{"formula": "W₄S₇Te", "sg": "Pm, #6", "xc": "r2SCAN+D3(BJ)", "lattice constant a [Å]": 5.540, "lattice constant b [Å]": 3.210, "lattice constant c [Å]": 12.79}
{"formula": "MgAg₂SiSSe₃(010) slab", "sg": "Cm, #8", "case": "t_film = 12.2 Å", "xc": "SevenNet-0+D3(BJ) (machine-learned potential)", "surface energy [J/m²]": 0.62}
{"formula": "Cs₂LiMnH₆", "sg": "P3̄, #147", "case": "Heᵢ⁰ defect, relative to the pure elements, supercell of 30 atoms", "xc": "HSE06 hybrid DFT", "remark": "doubtful: it includes the strain energy of another functional's geometry", "formation energy [eV]": 0.41}
{"formula": "Mg₃RuPd₂Ge₃", "sg": "P6̄2m, #189", "xc": "r2SCAN meta-GGA", "formation energy [eV per atom]": -0.45}
{"formula": "Hf₃Cu₄Si₄", "sg": "C2/m, #12", "case": "Ga_Si defect (3-fold site), substituted fraction x = 1/12", "xc": "SG4", "remark": "doubtful: it includes the strain energy of another functional's geometry", "substitution energy [eV]": 0.47}
{"formula": "MnCr2O8", "case": "sheet", "xc": "HSE06 hybrid DFT", "ionization potential [eV]": 9.88}
{"formula": "Ni₅In", "sg": "Cmmm, #65", "xc": "PBEsol+DMFT", "calculated band gap [eV]": 0.00}
{"formula": "Hf2ZrTiN2", "sg": "Amm2", "xc": "HSE06 hybrid DFT", "remark": "doubtful: it includes the strain energy of another functional's geometry", "formation energy [eV per atom]": -1.30}
{"formula": "Ag2HgSnS3Te", "sg": "Cm", "case": "(010) surface, 4.1 Å film", "xc": "HSE06 hybrid DFT", "electron affinity [eV]": 4.60}
{"formula": "Hf₃Si₂", "sg": "P4/mbm, #127", "case": "In_Si defect, substituted fraction x = 1/12", "xc": "r2SCAN meta-GGA", "lattice constant a [Å]": 7.074, "lattice constant c [Å]": 3.646, "mean distance from the doped site to its 9 nearest neighbours [Å]": 2.838, "change in volume per atom [%]": 1.739}
{"formula": "Ir₃Sn₄(101̄1) slab", "sg": "R3̄m, #166", "case": "t_film = 3.6 Å", "xc": "r2SCAN meta-GGA", "density of states within about 0.2 eV of the Fermi level [states/eV per atom]": 0.655}
{"formula": "LaRhGe", "sg": "P63/mmc", "case": "(11-20) surface, 8.5 Å film", "xc": "optB88-vdW", "remark": "doubtful: it includes the strain energy of another functional's geometry", "surface energy [J/m²]": 1.26}
{"formula": "MgAl₂O₄", "sg": "I4₁/amd, #141", "case": "Au_Al defect, substituted fraction x = 1/8", "xc": "revTPSS", "remark": "doubtful", "calculated widest gap near the Fermi level [eV]": 1.398}
{"formula": "TiNi3Si8", "sg": "R-3m", "xc": "DFT (PBEsol)", "formation energy [eV per atom]": -0.42}
{"formula": "Ti₂Ni", "sg": "Fd3̄m, #227", "xc": "LDA (VWN)", "density of states within about 0.4 eV of the Fermi level [states/eV per atom]": 1.486}
{"formula": "Fe2Pd8Au", "sg": "C2/m", "case": "(110) surface, 11.2 Å film", "xc": "HSE06 hybrid DFT", "density of states within about 0.2 eV of the Fermi level [states/eV per atom]": 0.336, "spin polarisation near the Fermi level [%]": -39.47, "largest spin moment on one atom [μB]": 3.840}
{"formula": "Ti₂AgAl₃", "sg": "P3m1, #156", "xc": "EAM (force field)", "lowest optical phonon at the zone centre (negative if imaginary) [cm⁻¹]": 36.14}
{"formula": "Ta2AlC MAX phase", "sg": "P63/mmc", "case": "Co substituting for Ta, 1 in 16", "xc": "optB86b-vdW", "remark": "doubtful: it includes the strain energy of another functional's geometry", "substitution energy [eV]": 2.07}
{"formula": "MgTiAu₄(110) slab", "sg": "P4/mmm, #123", "case": "t_film = 7.2 Å", "xc": "r2SCAN meta-GGA", "density of states within about 0.2 eV of the Fermi level [states/eV per atom]": 0.773}
{"formula": "Fe₄GaAl₃", "sg": "Pmmm, #47", "xc": "SOGGA", "density of states within about 0.4 eV of the Fermi level [states/eV per atom]": 1.104, "spin polarisation near the Fermi level [%]": -58.62, "largest spin moment on one atom [μB]": 0.993}
{"formula": "Ti4C2AsSe", "sg": "P-6m2", "case": "neutral C vacancy, 32-atom cell, from the pure elements", "xc": "optB88-vdW", "remark": "doubtful: it includes the strain energy of another functional's geometry", "formation energy [eV]": 3.02}
{"formula": "Cr₆GaGe", "sg": "Pm3̄, #200", "case": "Pb_Ga defect, substituted fraction x = 1/4", "xc": "r2SCAN meta-GGA", "substitution energy [eV]": 3.12}
{"formula": "Ti₂Cu₃NiAl₂", "sg": "Pn3̄m, #224", "xc": "DFT (PBEsol)", "formation energy [eV per atom]": -0.41}
{"formula": "Li₃BaTa₄O₁₂", "sg": "Im3̄, #204", "case": "V_O⁰ defect, relative to the pure elements, supercell of 40 atoms", "xc": "SevenNet-l3i5 (machine-learned potential)", "formation energy [eV]": 6.41}
{"formula": "CaPtAl(100) slab", "sg": "Pnma, #62", "case": "t_film = 7.1 Å", "xc": "WC", "work function [eV]": 3.73}
{"formula": "Nb2IrPd", "case": "(110) film, about 8 Å thick, with Ta for the outermost Nb", "xc": "DFT (PBEsol)", "mean distance to the nearest neighbour [Å]": 2.679, "height between the outermost atoms [Å]": 5.951, "distance from a replaced site to the nearest atom of the rest of the film [Å]": 2.604}
{"formula": "PdAg₃", "sg": "P6₃/mmc, #194", "xc": "r2SCAN meta-GGA", "density of states within about 0.4 eV of the Fermi level [states/eV per atom]": 0.265}
{"formula": "La₄BiTe₇", "sg": "P4̄m2, #115", "case": "V_Te⁰ defect (site 1 of 5), supercell size: 24 atoms", "xc": "N12", "density of states within about 0.4 eV of the Fermi level [states/eV per atom]": 0.371}
{"formula": "Sc₄Au₃Ge", "sg": "R3̄m, #166", "case": "V_Au⁰ defect (next to 6 Au and 8 Sc), relative to the pure elements, supercell of 32 atoms", "xc": "r2SCAN meta-GGA", "formation energy [eV]": 2.12}
{"formula": "Mg₃AgIn", "sg": "Pm3̄m, #221", "case": "Ag_In⁰ defect, relative to the pure elements, supercell of 30 atoms", "xc": "DFT-LDA", "remark": "doubtful: it includes the strain energy of another functional's geometry", "formation energy [eV]": -0.29}
{"formula": "Ir2CoNiAl4", "sg": "P4/mmm", "case": "Au substituting for Ni, 1 in 4", "xc": "r2SCAN meta-GGA", "density of states within about 0.4 eV of the Fermi level [states/eV per atom]": 0.299, "spin polarisation near the Fermi level [%]": 21.56, "net spin moment of the cell [μB]": 3.489, "largest spin moment on one atom [μB]": 1.154}
{"formula": "PdTl₂", "sg": "I4/mcm, #140", "case": "Pt_Pd defect, substituted fraction x = 1/8", "xc": "r2SCAN meta-GGA", "substitution energy [eV]": 0.19}